Computed values

Within AM05, monoclinic FePt2Ni (space group P2/m, no. 10) (remark: doubtful: it includes the strain energy of another functional's geometry) is found to have a heat of formation of -0.10 eV per atom. Within PBEsol, CrCoAl (space group I4mm) is found to have an elastic stiffness coefficient c13 of 164.4 GPa, an elastic stiffness coefficient c33 of 257.5 GPa, an elastic stiffness coefficient c44 of 181.8 GPa, an isotropic Poisson ratio (VRH) of 0.255, an isotropic aggregate VP of 7.431 km s⁻¹ and a S-wave velocity of the polycrystalline material of 4.259 km s⁻¹. Within SCAN, rhombohedral GeSi8C (space group R3m, no. 160) (remark: doubtful) is found to have a D(E) averaged from about 0.2 eV below to about 0.2 eV above EF of 0.043 states/eV per atom. Within TASK, trigonal SrSbAsO6 (space group P-31m, no. 162) (remark: doubtful) is found to have a harmonic average of the effective mass of holes over crystal directions of 4.881 m_0. orthorhombic CsAuMnTe2 (space group Cmme, no. 67) (spins 120° spiral) was studied in HSE06, where its largest single-site spin moment (m_max) equals 4.410 Bohr magnetons. Within PBEsol+DMFT, trigonal Rh5Cu (space group P-3m1, no. 164) is found to have a maximum dynamically screened moment of a d shell in the paramagnetic state of 0.136 Bohr magnetons, a largest unscreened (instantaneous) d-shell local moment of 1.311 Bohr magnetons and a m*/m_band of 1.212. hexagonal ZrIrSi (space group P-62m, no. 189) was studied in WC, where its D(E) averaged from about 0.2 eV below to about 0.2 eV above EF equals 0.502 states/eV per atom. Within r²SCAN, Sc4AgNi2Zn (space group R-3m) is found to have an atomic volume of 17.4 Å³ per atom. Within PBEsol, Hf3Al5 (space group Pmmm) is found to have a theoretical band gap of 0.00 eV. Within r²SCAN, tetragonal ordered Mg0.5Cd0.5Se (space group P-4m2, no. 115) is found to have a harmonic average of the effective mass of holes over crystal directions of 0.445 m_0, a GH of 16.45 GPa, a modulus of elasticity (Hill average) of 44.56 GPa, an elastic stiffness coefficient c11 of 78.58 GPa and an elastic stiffness coefficient c12 of 30.58 GPa. Y2Pt10Al3Ga (space group Amm2) was studied in optB88-vdW, where its D(E) averaged from about 0.4 eV below to about 0.4 eV above EF equals 0.243 states/eV per atom. Within r²SCAN, orthorhombic Nb3CAs (space group Cmcm, no. 63) (on the lattice of V3CAs) is found to have a mean nearest-neighbor separation of 2.133 Å and an average nearest-neighbor distance at the 2-coordinate Nb site of 2.074 Å. Within PBEsol, orthorhombic FePd2PtNi4 (space group Pmmm, no. 47) (remark: doubtful: it relaxed to a cell whose proportions differ from the given one's by over 8%) is found to have an atomic volume of 12.3 Å³ per atom. Within PBEsol, tetragonal NbNi8 (space group I4/mmm, no. 139) (+0.75% biaxial strain in the (100) plane) is found to have an atomic volume of 11.1 Å³ per atom. Within MACE-MPA-0 (machine-learned potential), rhombohedral Pt2AgIn4 (space group R-3m, no. 166) is found to have an atomic volume of 23.0 Å³ per atom. cubic Sr3IrO6 (space group Fm-3m, no. 225) was studied in r2SCAN-L, where its magnetic moment equals 0.30 μB/atom.